Q: What does DD-r2SCAN give for the complex formed by a C-for-Si substitution and a C-for-Si substitution in beta-silicon nitride (net spin 1 μB at charge +1 and 0 μB at charge 0, in a metastable form at charge +1) (remark: the pair isn't bound at some charges; such values missed their lab check)?
A: The vertical optical emission energy, conduction band to defect, charge +1 before capture is 4.65 eV, the vertical photoionisation energy for electron release from charge state 0 is 6.53 eV, the photon energy of vertical emission on hole capture at charge 0, if radiative is 0.42 eV and the Franck-Condon photoionization energy for hole release from charge +1 is 2.30 eV.

Task: estimate the harmonic transition-state theory on RPBE//rev-vdW-DF2 result for the SiH3CH3* → CH3* + SiH3* step on a mixed Ni/Si-terminated NiSi(111) slab carrying 1.7 co-adsorbed CH2CHCH2 per nm² (1.16 nm² cell) (remark: the reactant is unbound in this method, so this means little).
Answer: 200 °C forward rate constant, log10(k/s⁻¹) -3.3, 300 °C forward rate constant, log10(k/s⁻¹) -1.0 and 400 °C forward rate constant, log10(k/s⁻¹) 0.6

Q: What does harmonic transition-state theory on rev-vdW-DF2 give for the surface reaction Al(CH3)2* + NiCl2* ⟶ Al(CH3)2Cl* + NiCl* on the Al-terminated Ni2Al3(10-11) slab (remark: this method missed its lab check on barriers; the saddle is only one stage's, and another may be higher; DFT didn't follow the whole path)?
A: The 200 °C forward rate constant per site at unit coverages, log10(k/s⁻¹) is 10.7, the 300 °C forward rate constant per site at unit coverages, log10(k/s⁻¹) is 10.9, the 400 °C forward rate constant per site at unit coverages, log10(k/s⁻¹) is 11.1 and the base-10 logarithm of the per-site reverse rate constant in s⁻¹ at 300 °C and unit coverages is 9.8.

Q: What does HISS give for interstitial H near the interface of SiO2 on relaxed Si0.25Ge0.75(001) (8.6 Å into the Si0.25Ge0.75 from interface 1, bonded to 1 Ge + 1 Si at charge +1, bonded to 1 Si at charge -1) (remark: one site in one model; the same calculation in HSE06 missed its lab check)?
A: The U_eff = E(q+1) + E(q−1) − 2E(q) at q = 0 is -0.46 eV.

Task: estimate the r2SCAN-D4//rev-vdW-DF2 result for solid Sn(C10H20NO3)(OtBu) (C10H20NO3 has SMILES CC(C)([O-])CN(CC[O-])CC(C)(C)[O-]) (molecular crystal, space group P21/c, 8 formula units per primitive cell) (remark: the same calculation in rev-vdW-DF2 missed its lab check on differences between like compounds).
Answer: ΔE_sub (static, no vibrations) 118.1 kJ mol⁻¹, subl. enthalpy (298 K, ΔE_static − 2RT approximation) 113.1 kJ mol⁻¹ and D4 London dispersion contribution to the sublimation energy (no vibrations) 68.1 kJ mol⁻¹

Task: estimate the ωB97M-V//r2SCAN+rVV10 result for the reaction Ga* + 3 F* + 2 Ga(NMe2)3(g) → 3 GaF(NMe2)2(g) at the added Ga atom (originally bonded to 6 F) on GaF3(01-12) with one added GaF3 unit (2.01 nm² cell) (remark: r2SCAN+rVV10 missed its lab check on which materials etch).
Answer: ΔE_rxn per atom removed (overall reaction) 2.12 eV

Q: What does rev-vdW-DF2 give for the band of the rock of CH3 bonded to Si (mixed with the antisymmetric Si-C stretch of CH3 bonded to Si; the lower in wavenumber of 2 such; 2 modes per cell) at the reacting site after the step SiMe3(NMe2) → SiMe3* + NMe2* on bare monoclinic ZrO2(-111) (1.3 nm² cell) (remark: such values missed their lab check in r2SCAN+rVV10; the product may have lower forms)?
A: The harmonic band position averaged over modes with intensities as weights is 739 cm^-1.

Q: What does HSE06 give for Ag on Ti's site in tetragonal SrTiO3 in I4/mcm (charge -1, spin 1, about C1 symmetry, nucleus: O with 1 Ti at 1.88 Å, 1 Ag at 2.08 Å and 4 Sr at 2.59 to 2.92 Å, 2.08 Å from the atom with the most spin, mean of 3 alike) (remark: some of the distortion may be the host's own)?
A: The principal component of A(¹⁷O) with the smallest absolute value is -25.2 MHz, the intermediate-magnitude principal value of the ¹⁷O hyperfine tensor is -25.3 MHz, the largest-magnitude principal value of the ¹⁷O hyperfine tensor is -69.2 MHz and the core spin-polarisation contribution to A_iso(¹⁷O) is 12.1 MHz.

Task: estimate the HSE06 result for Sr on Hf's site next to interstitial H in HfO2 in Pca21 (charge 0, spin 1/2, about C1 symmetry, nucleus: Hf with 7 O at 2.01 to 2.27 Å, 3.99 Å from the atom with the most spin) (remark: this charge is never the stable one; the electron may be partly the host's own).
Answer: integrated spin magnetization in the atom's Voronoi volume 0.009 electrons, l = 1 component of the spin population in the atom's PAW sphere 0.002 electrons and atomic d spin population ρd (PAW sphere) 0.005 electrons

Q: What does HSE06 give for an Ag-for-In substitution in bixbyite indium(III) oxide in Ia-3, no. 206 (in its lowest form at each charge) (remark: not checked against measurements)?
A: The relaxation volume ΔV_rel of the 0 charge state is 1.0 Å^3, the (dE_f/dε_∥)_min over orientations, (001) biaxial strain, tension positive, q = 0 is -38 meV/%, the (dE_f/dε_∥)_max over orientations, (001) biaxial strain, tension positive, q = 0 is 7 meV/%, the strain sensitivity of the defect formation energy under [110] uniaxial tensile stress, signed minimum over orientations (q = 0) is -61 meV/% and the strain derivative of the defect formation energy for uniaxial stress along [110] (tensile strain positive), charge state 0, maximum over defect orientations is 66 meV/%.

Task: estimate the r2SCAN-D4/SMD//B3LYP-D4 with no outer waters result for the aqueous conversion of [Sb(C4H4O6)(OH)4]⁻ (octahedral, singlet, ligand bound by 1 alcohol O and 1 carboxyl O, protonated at alcohol O and carboxyl O) to [Sb(C4H3O6)(OH)3]⁻ (octahedral, singlet, ligand bound by 1 alcohol O and 2 carboxyl O, protonated at alcohol O) (balanced by liquid water; ligand, in any protonation state: L-tartrate) (remark: not checked against measurements).
Answer: standard free energy change ΔG° at 25 °C -0.2 kJ mol⁻¹

Task: estimate the r2SCAN result for Mn impurity at the coincidence interface of (111)-oriented Cu and (110)-oriented Mo (one solute atom per 1.11 nm², matched at 10:8 surface cells, rotated by 5.3°, Mo strained by 0.3% and -1.7%) (remark: this method missed its lab check; an idealized interface, with no sites tried inside the Mo; the conductor would break within itself first).
Answer: Δ(2γ_int) per solute atom in the Rice-Wang model, solute on the Cu fracture surface (negative = embrittling) 0.01 eV and W_sep(segregated) − W_sep(clean), solute on the Cu free surface 0.00 J m-2

Q: What does ωB97M-V/SMD//B3LYP-D4 with no outer waters give for [As(PO4)(OH)2]2- in aqueous media (trigonal pyramidal, singlet, ligand bound by 1 phosphoryl O; ligand, in any protonation state: phosphate)?
A: The As partial atomic charge (IAO) is 1.33 e, the Σq_IAO over the PO4 ligand is -2.27 e, the mean q_IAO per OH ligand is -0.53 e and the IAO charge on the most positive H is 0.365 e.

Task: estimate the r2SCAN result for the complex formed by a Ca-for-Ga substitution and interstitial F in wurtzite gallium(III) nitride in P63mc, no. 186 (charge -1, C1 symmetry, local vibrational mode: the 9th highest of 9, in a phonon gap).
Answer: proportion of the vibrational mode's kinetic energy localised on the fluorine of the defect 0.21, mode KE fraction on one Ca (2.18 Å from defect F) 0.10, fraction of the mode's kinetic energy on one N atom 2.27 Å from the defect F atom 0.03 and angle of the mode eigenvector to the crystallographic c axis at the defect's fluorine atom 51 degrees

Q: What does RPBE ΔSCF on r2SCAN+rVV10 geometries give for a C atom (in a molecule with no bond to the surface; bonded to 3 H and C; one of 4 alike) of intact adsorbed SiH3(NiPr2) on adsorbate-free Ir(111) (coverage 0.98 per nm²) (remark: its lab check passed, but had no case like this; at best metastable, as a reacted form is lower)?
A: The C 1s core-level binding energy (CLBE, Fermi-level reference, aligned to one measured peak) is 283.58 eV.

Q: What does PBEsol give for Cu diffusion along the Σ7 (21-30)[0001] symmetric tilt grain boundary in hcp Ru (remark: the same calculation in r2SCAN missed its lab check; may depend on the cell's width)?
A: The minimum activation energy over directions, referenced to bulk diffusion is -2.60 eV and the activation enthalpy of s·δ·Dgb relative to volume diffusion, lowest-energy direction is -3.36 eV.

Q: What does PBE0-D3(BJ)/SMD//B3LYP-D4 give for the aqueous cleavage of the Si-O bond of SiF-O at a corner of the cube Si8O12, whose other corners bear H (a cluster model of SiO2) by water (3 further explicit waters, in pure water, associative path) (remark: this method missed its lab check)?
A: The overall free-energy barrier ΔG‡ (25 °C, largest climb from the reactants or any earlier minimum) is 67.5 kJ mol⁻¹ and the log10(k_Eyring/s⁻¹) per bond at 25 °C in pure water is 1.0.

Q: What does ωB97M-V/SMD//B3LYP-D4 with 12 explicit outer waters give for the [Au(C2O4)2]⁻ anion in water (square planar, singlet, ligand bound by 4 carboxyl O; ligand, in any protonation state: oxalate)?
A: The net IAO charge on the outer-sphere waters is -0.17 e.

Task: estimate the PBE0-D3(BJ)//ωB97X-D3(BJ) result for the gas-phase dissociative electron attachment e⁻ + LaCp2(SiH3) → LaCp(SiH3)⁻ + Cp (remark: not checked against measurements; a ground state's spin is unsure).
Answer: thermochemical threshold at 0 K 3.50 eV

Q: What does ωB97M-V/SMD//B3LYP-D4 give for the second transition state in the aqueous cleavage of the Si-N bond of Si(NH2)(OH)2-NH2 (a cluster model of silicon nitride) by H3PO4 (3 further explicit waters, etchant at 1 mol/L, associative path; at this point: H transfer)?
A: The Wiberg bond index of the Si–N bond to the leaving group is 0.65, the IAO partial charge of the central Si is 1.83 e and the leaving N atom charge (IAO) is -0.97 e.

Task: estimate the r2SCAN ΔSCF on r2SCAN+rVV10 geometries result for a C atom (in C3H7AlO; bonded to H, O and 2 C) of the adsorbed product of the step O-H* + O-AlMe(OiPr)* → (O)2Al(OiPr)* + CH4 (earlier: AlMe2(OiPr) monomer binds at O-H and loses Me as CH4) on am-InGaZnO4 with a surface OH concentration of 6.9 per nm² (coverage 0.86 per nm²) (remark: its lab check passed, but had no case like this; one small patch, and a learned potential made the glass; the surface is metastable, as it has a lower form; the product may have lower forms).
Answer: EB(C 1s) (adsorbate-free surface E_vac = 0, calibrated to one experimental line) 291.43 eV

Task: estimate the r2SCAN+rVV10 result for wurtzite AlN doped with Y (25% of all cation sites), with the dopants filling adjacent c-planes in sequence (stress-free, Al36Y12N48 cell, uniform polarization reversal through the layered hexagonal structure).
Answer: switched charge density along c divided by two (Ps) 120.8 μC cm⁻², mean distance moved by the anions relative to the cations 1.297 Å and average dynamical charge per anion along the switching path -2.81 e

Q: What does r2SCAN give for an O atom (bonded to 3 In; 3.21 Å from the defect) at interstitial H (charge -1; as H on metal; nearest metals Zn at 1.8 Å, In at 1.9 Å, In at 2.9 Å, In at 3.3 Å and In at 3.4 Å) in amorphous 10:1:1 indium-gallium-zinc oxide (remark: such values missed their lab check; a learned potential made the glass; the structure isn't a minimum in HSE06; usually not the lowest form at this charge)?
A: The ¹⁷O NMR quadrupolar coupling parameter C_Q is 5.64 MHz and the ηQ is 0.33.

Task: estimate the r2SCAN ΔSCF on r2SCAN+rVV10 geometries result for an Al atom (bonded to 3 C, and to O of the surface) of intact adsorbed AlMe3 on amorphous Si2N2O with 1.7 NH2, 3.4 OH and 3.4 NH per nm² (coverage 0.85 per nm²) (remark: not checked against measurements; one small patch, and a learned potential made the glass; the surface is metastable, as it has a lower form).
Answer: Al 2p3/2 CLS (ref. Al bonded to 3 C in TMAl gas) -2.15 eV, initial-state Al 2p3/2 binding energy shift vs. Al bonded to 3 C in gas-phase AlMe3 -1.01 eV and aluminum 2p3/2 core-level shift, final-state component, relative to Al bonded to 3 C in gaseous trimethylaluminum (TMA) -1.14 eV

Task: estimate the rev-vdW-DF2 result for SiHCl2 adsorbed on Si-terminated NbSi2(10-12) precovered with 3.9 N(CH3)2 per nm² (1.53 nm² cell) (remark: the surface itself rearranges; the layer rearranges into a higher form than its reference, and a lower one may exist).
Answer: q_ads (Bader) -0.59 e, Δφ on adsorption 0.49 eV and harmonic ν_max of the adsorbate 2105 cm^-1

Task: estimate the PBEsol result for Ge/Ti co-substituted Pca2₁ ZrO2 (Ge on 6.25% of cation sites, Ti on 6.25% of cation sites) (stress-free, one quasi-random Zr28Ge2Ti2O64 cell, uniform polarization reversal with oxygen crossing the cation planes, through Pbcm) (remark: the same calculation in r2SCAN+rVV10 missed its lab check; the polar phase is strongly distorted; real films switch at far lower fields).
Answer: theoretical intrinsic coercivity from the steepest slope of the polarization-reversal path, forward 15.1 MV/cm and intrinsic Ec from the steepest slope of the path (backward) 13.5 MV/cm

Task: estimate the r2SCAN result for an O atom (bonded to 2 In and 1 Ga; 2.40 Å from the defect) at an O vacancy with one H 2.9 Å away (charge -1; as H on metal; the missing O was bonded to 2 In, 1 Ga and 1 Zn; the metals nearest to the vacant site are Ga at 1.4 Å, In at 2.0 Å, In at 2.2 Å, Zn at 2.4 Å and Ga at 3.2 Å) in amorphous 3:1:1 indium-gallium-zinc oxide (remark: not checked against measurements; a learned potential made the glass; the structure isn't a minimum in HSE06; it may ionize in a larger cell; metals trap two of the electrons, and in HSE06 such forms are almost never as stable as charge +1; without the cell's charged background, about 0.2 eV higher per unit of positive charge; with the core hole its sign may differ).
Answer: initial-state ΔBE(O 1s) vs. the O mean in the defect-free film -0.52 eV and change in the atom's initial-state O 1s binding energy on introducing the defect -0.41 eV

Q: What does ωB97M-V//ωB97X-D3(BJ) give for the homogeneous gas-phase protolytic reaction between TaF5 and CH3SH producing Ta(CH3S)F4 and HF (remark: this method missed its lab check on transition metals' reaction enthalpies)?
A: The ΔrH(298 K) is 66.7 kJ mol⁻¹, the Gibbs free energy change for the reaction at 100 °C and 1 bar is 71.4 kJ mol⁻¹, the Gibbs free energy change for the reaction at 200 °C and 1 bar is 72.8 kJ mol⁻¹, the Gibbs free energy change for the reaction at 300 °C and 1 bar is 74.1 kJ mol⁻¹ and the Gibbs free energy change for the reaction at 400 °C and 1 bar is 75.3 kJ mol⁻¹.

Task: estimate the harmonic transition-state theory on RPBE//rev-vdW-DF2 result for the reaction Sc(Me-amd)Cp2* → Sc(CH3NC(CH3)NCH2)Cp2* + H* on Al/Sc-terminated Al3Sc(111) precovered with 10.3 Sc per nm² (2.03 nm² cell, Me-amd: N,N'-dimethylacetamidinate) (remark: may be too fast, as any rise to the separated fragments isn't counted; further bonds break past the saddle).
Answer: base-10 logarithm of the reactive sticking coefficient at 300 °C 0.0

Q: What does r2SCAN give for C_O with added H near the a-Al2O3/a-InGa3Zn2O8 interface (1.0 Å into the amorphous InGa3Zn2O8 from interface 1) (remark: one site in one model; one charge is only metastable; the glass itself may hold the carrier; the passivant doesn't stay bonded at the defect; includes a wider rearrangement of the stack; the same calculation in HSE06 missed its lab check)?
A: The ε(+1/0) − E_VBM, a-InGa3Zn2O8 is 1.78 eV.

Task: estimate the rev-vdW-DF2//r2SCAN+rVV10 result for the ligand transfer F* + SiBr(CH3)3 → Br* + SiF(CH3)3, which hands Br to a top Si atom (originally bonded to 3 O and 1 F) on α-cristobalite SiO2(101) with 4.9 F per nm² (1.63 nm² cell) (remark: not checked against measurements).
Answer: binding energy of the reactant on the surface before reaction (negative if bound) -0.37 eV, ΔEr from isolated reactants to desorbed products 0.16 eV, ΔE_rxn (separated reactants → adsorbed products, before desorption) -0.11 eV and reaction energy of the product desorption step 0.27 eV

Task: estimate the result of a mean-field microkinetic model on r2SCAN+rVV10//rev-vdW-DF2 (worse than guessing on published processes) for thermal ALD of RuAl on Al/Ru-terminated RuAl(110) from Ru(Me-amd)2(CO)2, then Al(C2H5)3 (doses: 10 Pa for 2 s then 100 Pa for 10 s, with 5 s purges, Me-amd: N,N'-dimethylacetamidinate) (remark: this model missed its lab check; the precursor already loosens a ligand as it lands; the model has no sink for the precursor's carbon, so any that stays limits growth; the slab's lower magnetic state isn't used; no growth of RuAl, with solid C favoured; that may be false, as this functional puts deposition too far uphill; the co-reactant alone keeps depositing its own metal).
Answer: net per-cycle Al growth at 300 °C 0.90 atoms/nm² and net per-cycle Ru growth at 300 °C 0.00 atoms/nm²